DFT results

## interstitial-type O defect near the boundary of non-crystalline Al2O3 on non-crystalline SiO2, within the a-Al2O3 film, 2.6 Å away from interface no. 1, (1 Al, 1 Si)-coordinated at net charge +1, (1 Al, 1 Si)-coordinated at net charge -2
HISS results
remark: one site in one model; a metastable level in HSE06; includes a wider rearrangement of the stack; the defect moves or rebonds away from this site; not converged with the cell's size; its depth differs with its charge; the same calculation in HSE06 missed its lab check
transition level above valence band of amorphous Al2O3 (0/-1): 1.55 eV

## an O vacancy near the interface of amorphous Al2O3 on monolayer MoS2, 2.1 Å into the amorphous Al2O3 from interface 1, at a site bonded to 3 Al
HSE06+D3(BJ) results
remark: one site in one model; one charge is only metastable; a nearby site is lower; a lower state of another sort isn't counted; includes a wider rearrangement of the stack; not converged with the cell's size; an unsure charge correction; a lower structure may be missing; this method missed its lab check
transition level above valence band of amorphous Al2O3 (+2/0): 2.99 eV
transition level below conduction band of amorphous Al2O3 (+2/0): 2.44 eV

## near-interface V_C at Al2O3/4H-SiC(0001), depth 5.9 Å in 4H-SiC from interface 2, C-face (000-1) 4H-SiC/Al2O3, 4-fold Si-coordinated site
HSE06 results
remark: one site in one model; a metastable level; this method missed its lab check
transition level above valence band of amorphous Al2O3 (-1/-2): 5.35 eV
transition level below conduction band of amorphous Al2O3 (-1/-2): 0.08 eV

## interstitial hydrogen near the interface of amorphous Al2O3 on (-201) β-Ga2O3, 0.2 Å into the β-Ga2O3 from interface 1, bonded to 1 O at charge +1, bonded to 3 Al at charge -1
HSE06 results
remark: one site in one model; one charge is only metastable; this method missed its lab check
transition level above valence band of amorphous Al2O3 (+1/-1): 3.65 eV
transition level below conduction band of amorphous Al2O3 (+1/-1): 1.78 eV